DFT results

GeNb3C3Sn in Pmm2, +1% isotropic strain within the (001) plane by rVV10 → cell volume per atom 17.6 A^3/atom
AlYPAs in P3m1 by DFT-PBEsol → cell volume per atom 26.4 A^3/atom
PbCaSr2Te4 in P2/m, +0.5% axial strain in the [001] direction by DFT (r2SCAN) → cell volume per atom 35.9 A^3/atom
Al6PdCa in P4/mmm, -0.8% isotropic strain within the (001) plane by DFT (r2SCAN) → cell volume per atom 19.2 A^3/atom
Mg3PI3 in Pm by SCAN → cell volume per atom 34.3 A^3/atom
ordered LaIn0.5Al0.5 in P4/mmm by DFT-PBEsol → cell volume per atom 28.0 A^3/atom
Ga3PAs2 in Imm2 by PET-OMAD-S (machine-learned potential) → cell volume per atom 21.8 A^3/atom
In2AgNaS4 in I-4 by MACE-MPA-0+D3(BJ) (machine-learned potential) → cell volume per atom 25.3 A^3/atom